Calculated properties

| formula | space group | system | functional | remark | result |
|---|---|---|---|---|---|
| Al$_{2}$W$_{2}$O$_{7}$ | C2/m | - | r²SCAN | - | computed band gap 0.00 eV |
| AgC2N3 | Cmcm | - | GGA-PBEsol | - | computed band gap 2.64 eV |
| Cs3ScF6 | Fm-3m | - | LDA | - | computed band gap 6.28 eV |
| ordered Sn$_{0.375}$Ge$_{0.625}$ | R3m | - | WC | - | D(E) averaged from about 0.2 eV below to about 0.2 eV above E$_{F}$ 0.108 states/eV per atom |
| Mg$_{3}$Hg$_{3}$Se$_{2}$Te$_{4}$ | P3m1 | - | HSE | - | computed band gap 0.76 eV |
| C$_{12}$H$_{9}$NOS$_{2}$ | P2$_{1}$/c | P = 1 GPa | r2SCAN+D3(BJ) | - | lowest optical phonon frequency at Γ (imaginary shown as negative) 18.06 cm-1 |
| Pb3Mg3S2Se4 | P-3m1 | - | LDA | doubtful: it includes the strain energy of another functional's geometry | E$_{f}$ -0.90 eV atom⁻¹ |
| tetragonal rutile tin dioxide | - | +1.5% [110]/[001] shear strain | PBEsol+D3 | - | ΔE vs. the undeformed cell 0.673 meV per atom; τ 1.167 GPa |